ZnAlSbTe in Pmm2, #25 by r²SCAN+rVV10 → net magnetic moment μ 0.00 Bohr magnetons per atom
Lu$_{3}$HfV$_{3}$OsB$_{16}$ in Pm, #6 by HSE06 → net magnetic moment μ 0.03 Bohr magnetons per atom
CdZnSiTe4 in I-4 by r2SCAN → net magnetic moment μ 0.00 Bohr magnetons per atom
Pd$_{3}$As$_{2}$Se$_{8}$ in P$\bar{3}$m1, #164 by r²SCAN+rVV10 → net magnetic moment μ 0.00 Bohr magnetons per atom
DyCu2Ge2 in I4/mmm by r2SCAN (remark: 4f moments left out) → net magnetic moment μ 0.00 Bohr magnetons per atom
PdPt$_{2}$Te$_{3}$ in P6$_{3}$/mmc, #194 by r²SCAN+rVV10 → net magnetic moment μ 0.00 Bohr magnetons per atom
Cs$_{2}$CuO$_{2}$ in Immm, #71 by r²SCAN+U → net magnetic moment μ 0.00 Bohr magnetons per atom
InS in R$\bar{3}$m, #166 by r2SCAN → net magnetic moment μ 0.00 Bohr magnetons per atom
Ti$_{6}$Si$_{2}$N in P$\bar{6}$2m, #189 by PBEsol → net magnetic moment μ 0.00 Bohr magnetons per atom
Ga$_{2}$Te in P4$_{2}$/ncm, #138 by r²SCANh → net magnetic moment μ 0.00 Bohr magnetons per atom
ordered Cd$_{0.5}$Zn$_{0.5}$S in R3m, #160 by HSE06+D3 → net magnetic moment μ 0.00 Bohr magnetons per atom
IrGe in P6$_{3}$/mmc, #194 by r2SCAN → net magnetic moment μ 0.00 Bohr magnetons per atom
Ag$_{2}$GaBTe$_{4}$ in I$\bar{4}$, #82 by r2SCAN → net magnetic moment μ 0.00 Bohr magnetons per atom
Zr$_{5}$O$_{2}$S$_{8}$ in C2/m, #12 by r²SCAN+rVV10 → net magnetic moment μ 0.00 Bohr magnetons per atom
Cu$_{5}$Al$_{9}$TiS$_{20}$ in R$\bar{3}$m, #166 by r2SCAN → net magnetic moment μ 0.00 Bohr magnetons per atom
FeSb2 in Pnnm by r2SCAN → net magnetic moment μ 0.00 Bohr magnetons per atom
Nb$_{3}$Mo$_{2}$ReAl$_{2}$ in C2, #5 by r2SCAN → net magnetic moment μ 0.00 Bohr magnetons per atom
PON in P212121 by r2SCAN → net magnetic moment μ 0.00 Bohr magnetons per atom
FeCoAlSi in F$\bar{4}$3m, #216 by PBEsol → net magnetic moment μ 0.00 Bohr magnetons per atom
Hf$_{2}$TiN in Immm, #71 by r2SCAN → net magnetic moment μ 0.00 Bohr magnetons per atom
TaZn$_{3}$ in Pm$\bar{3}$m, #221 by revTPSS → net magnetic moment μ 0.00 Bohr magnetons per atom
Er$_{2}$Cu$_{2}$In in P4/mbm, #127 by r2SCAN (remark: 4f moments left out) → net magnetic moment μ 0.00 Bohr magnetons per atom
Ti2GeC MAX phase in P63/mmc by r2SCAN → net magnetic moment μ 0.00 Bohr magnetons per atom
ScTi(BO3)2 in P21/c by HSE06 (remark: the magnetic order is undecided) → net magnetic moment μ 0.10 Bohr magnetons per atom
PaFeBi in F$\bar{4}$3m, #216 by r2SCAN → net magnetic moment μ 0.00 Bohr magnetons per atom
BaMg$_{2}$Ag$_{4}$ in I4/mmm, #139 by r2SCAN → net magnetic moment μ 0.00 Bohr magnetons per atom
Sn5S in Pmma by r²SCAN+rVV10 → net magnetic moment μ 0.00 Bohr magnetons per atom
LuOBr in R$\bar{3}$m, #166 by r²SCAN+rVV10 → net magnetic moment μ 0.00 Bohr magnetons per atom
KSc$_{2}$Te$_{3}$ in P$\bar{3}$m1, #164 by r²SCAN+rVV10 → net magnetic moment μ 0.00 Bohr magnetons per atom
CuMoO4-III in P-1 by r²SCAN+U → net magnetic moment μ 0.00 Bohr magnetons per atom
SrBi3 in C2/m by r2SCAN → net magnetic moment μ 0.00 Bohr magnetons per atom
BiAsO$_{3}$ in Pna2$_{1}$, #33 by r²SCAN+D4 → net magnetic moment μ 0.00 Bohr magnetons per atom